Simulation summary

## Mg2Zr4Pt4Sn5 [R3m]
HSE06 results
theoretical lowest direct bandgap: 0.46 eV

## Sc3Ti4N8 [R-3m], double counting: following, bands: r2scan, kelvin: 600, wavelength: 5000
r2SCAN+DMFT at 600 K with no U on the anions results
energy gap of the paramagnetic phase in the DMFT optical-response calculation: 0.0 eV
DMFT-calculated reflectivity R at λ = 5000 nm: 94 %
α(5000 nm) from DMFT: 34.6 per μm
conductivity spectral weight from 0 to 0.5 eV in DMFT, normalised to its band-theory value: 97 %
α_sol (flat surface, DMFT): 66 %
daylight transmittance of a 10 nm film of the metal from dynamical mean-field theory: 55 %

## Mo4P3Te2 [R-3m]
the bands' velocities (r2SCAN, with PBEsol's spin-orbit correction) results
unscreened plasma frequency (r2SCAN, spin-orbit corrected where applicable): 3.00 eV

## Sr3Ca2YAlSn5O18 [P21/m], gap: HSE06, wavelength: 589, thickness: 500
r2SCAN with independent particles and HSE06's gap, where absorption reaches 1 per μm results
remark: by direct transitions alone, 0.26 eV above the indirect gap
photon energy at which the absorption coefficient reaches 1 μm⁻¹: 4.50 eV

## vanadium dioxide [I4/m]
r2SCAN+U results
heat of formation: -2.45 eV/atom
experiment: VO2 (P21/c): formation enthalpy -2.47 eV/atom (298 K)

## K3TaNb2O6(BO3)2 [Cm]
HSE06 results
theoretical lowest direct bandgap: 3.97 eV
theoretical band gap including spin-orbit coupling: 3.86 eV

## MoO(OH) [Pmn21]
r2SCAN+U, with HSE06's ε∞ results
maximum zone-center phonon frequency with LO-TO splitting: 2575 cm⁻¹

## Al2BiSb2 [Pmn21]
r2SCAN results
heat of formation: -0.18 eV/atom

## Cd2TiSnO6 [P21/c], (100) surface
r2SCAN results
surface energy: 1.19 J/m^2

## Ga2AlO4 [R3m]
r2SCAN results
modulus of rigidity (G): 57 GPa
Young's modulus: 151 GPa

## Cu2CdTiSe4 [Pmn21]
HSEsol, of the electrons alone, at long wavelengths results
birefringence: 0.111
index of refraction: 2.911

## FeCo2Si6 [P-3m1], (0001) surface
r2SCAN results
WF: 5.25 eV

## Pd7Zn3 [P4/mmm], spin-orbit: if heavy
r2SCAN results
line resistivity at 8 nm linewidth and 300 K (square cross-section, r2SCAN with any spin-orbit coupling correction): 11.2 μΩ cm

## CuAl4 [P4/nmm]
r2SCAN results
bulk modulus B: 103 GPa

## Mg2Si3O8 [C2/m]
r2SCAN results
heat of formation: -2.93 eV/atom

## MgHgSe2 [I-42d], temperature: 300
Boltzmann equation in PET-MAD, on a structure that the potential relaxed and DFT didn't results
relative coherence contribution to the lattice thermal conductivity at room temperature (BTE, machine-learned potential): 14.47 %
fraction of the scattering of heat-carrying phonons arising from four-phonon (4ph) processes at room temperature in a Boltzmann transport calculation with a machine learning interatomic potential (MLIP): 28.0 %
mean free path above which phonons carry half of the heat at room temperature (Boltzmann transport, machine-learned potential): 18.2 nm
a-axis lattice thermal conductivity at room temperature (BTE, machine-learned potential): 0.74 W/(m·K)
phononic thermal conductivity κph parallel to the crystallographic b axis at room temperature from the BTE with a machine learning potential (MLP): 0.74 W/(m·K)
lattice thermal conductivity along the c axis at room temperature (BTE, MLIP): 0.74 W/(m·K)

## Ba5C24F8 [P-3]
r2SCAN, for the best-conducting or the mean polarisation results
remark: above a zero of ε1 at 1.62 eV that is too damped to count
lowest plasmon energy ħω_p (highest-conductivity or averaged polarization): 20.19 eV

## CsAcSiO4 [P212121]
r2SCAN results
bulk modulus B: 64 GPa

## SnGe2O6 [P42/mnm]
HSE06 results
V/N: 10.2 Å^3/atom

## CsGaP2 [P21]
r2SCAN results
V/N: 27.9 Å^3/atom

## lanthanum antimonide [P-6m2], (11-22) surface
r2SCAN results
surface energy: 0.69 J/m^2

## Ni11O12 [C2/m]
r2SCAN+U results
modulus of rigidity (G): 96 GPa
Young's modulus: 248 GPa

## Te4S [C2]
HSE06 results
theoretical VBM–CBM gap: 0.96 eV

## NaLu6Bi2MgTe6 [P3m1]
r2SCAN results
volumetric mass density: 8.03 g/cm³
energy above the convex hull of competing phases: 56 meV per atom
atomisation energy per atom: 4.14 eV/atom
N(EF): 0.30 per eV per atom

## Be3GaAsTe3 [P3m1]
r2SCAN+rVV10 results
heat of formation: -0.44 eV/atom

## Li2TiS3 [C2/m]
r2SCAN results
remark: without LO-TO splitting
highest-frequency Γ mode without LO–TO splitting: 388 cm⁻¹

## WB6O12 [R-3], (11-20) surface
r2SCAN results
surface energy: 0.24 J/m^2

## Sc2NbRu3 [Cmmm]
r2SCAN results
⟨ε2^inter⟩ (λ = 800–2500 nm): 16.2
average C_abs/V of a small sphere in water (λ = 700–1350 nm): 4.6 μm² per μm³
average C_abs/V of a small sphere in water (λ = 400–700 nm): 9.4 μm² per μm³

## MgHg2CdTe4 [I-42m]
HSE06 results
theoretical VBM–CBM gap: 1.11 eV

## InGe2As [Pmn21]
r2SCAN+rVV10 results
modulus of rigidity (G): 38 GPa
Young's modulus: 96 GPa

## Dy6ReO12 [R-3]
HSE06 results
remark: 4f levels left out
theoretical lowest direct bandgap: 1.72 eV

## LiAlSn3 [P-4m2]
r2SCAN+rVV10 results
magnetization M: 0.00 μB per atom